Task: estimate the rev-vdW-DF2 result for the reaction Ru(PhEt)(chd)* → Ru(cyclo[CH2CHCHCHCHCH])(PhEt)* + H* on Ru(0001) precovered with 10.1 H per nm² (1.59 nm² cell, PhEt: ethylbenzene, chd: 1,3-cyclohexadiene) (remark: the search may have missed a lower arrangement of the layer).
Answer: C–H distance in the transition state, breaking bond 1.63 angstrom, imaginary frequency of the transition state (magnitude, rigid slab) 860 1/cm, net QTAIM charge on the adsorbate in the transition state -0.01 e and E_ZPE(TS) − E_ZPE(IS) -0.14 eV

Q: What does rev-vdW-DF2 give for H transfer from adsorbed cyclo[CH2CH2CH2CHCH2CH2CHCH] to the Ir(211) surface to form adsorbed cod (cod: 1,5-cyclooctadiene)?
A: The C–H distance in the transition state, breaking bond is 1.44 angstrom, the imaginary frequency of the transition state (magnitude, rigid slab) is 573 1/cm, the net QTAIM charge on the adsorbate in the transition state is 0.05 e and the E_ZPE(TS) − E_ZPE(IS) is -0.07 eV.